First-principles data

formula  symmetry  case  method  remark  result
IORb₃  P6₃/mmc, #194  (11-20) surface, 7.7-Å-thick slab  HSE06  -  mean distance to the closest neighbouring atom 2.873 Å; slab thickness d between the centres of the outermost atoms 7.047 Å; shortest interatomic distance 2.606 Å
Nb₂PtS₈Sn  -  neutral missing S atom (site 1 of 8) in a sheet, 36-atom cell, μi = μi(pure element)  optB88-vdW  doubtful: it includes the strain energy of another functional's geometry  defect formation energy 1.97 eV
rock-salt silver bromide  -  Cl-for-Br substitution, 1/16 substitution  r2SCAN+D3(BJ)-ATM  -  substitution energy E_sub -0.15 eV
BeI₃Rb  C2/m, #12  -  PBEsol  -  θD from elastic constants 105.3 K
Se₂TeZn₃  I-4m2, #119  -  HSE06  -  computed maximum bandgap in the neighbourhood of the Fermi energy 1.987 eV; computed highest occupied to lowest unoccupied eigenvalue gap 1.987 eV
Al₁₁CaRh  P-1, #2  neutral Ca antisite on the Al site (next to 10 Al), 26-atom cell, μi = μi(pure element)  PET-MAD-S 1.6 (machine-learned potential)  -  defect formation energy 1.39 eV
ISbZn  P2₁/m, #11  -  mTASK  -  energy at which optical absorption first reaches 10 per micrometre 2.742 eV; 589 nm reflectivity 21.09 %; n at 589 nm 2.698; k at 589 nm 0.026; n at 193 nm 1.824; k at 193 nm 1.467
BaSr₂Zn  C2/m, #12  -  r2SCAN+SOC  -  DOS within ~0.4 eV of EF 0.968 states/eV per atom
InNb₂  P2₁/m, #11  -  PBEsol  doubtful: it relaxed to a cell whose proportions differ from the given one's by over 8%  cell volume per atom 18.6 Å³ per atom
Ta₂VW₃  P4/mmm, #123  (110) surface, 6.7-Å-thick slab  HSE06  -  computed energy band gap 0.00 eV
AsGaIn₂Sb₂  I-4m2, #119  (100) surface, 11.0-Å-thick slab  HSE06  -  computed smallest direct gap 1.017 eV
Co₄InPb₃Sn₄  Amm2, #38  -  SevenNet-l3i5 (machine-learned potential)  -  cell volume per atom 19.9 Å³ per atom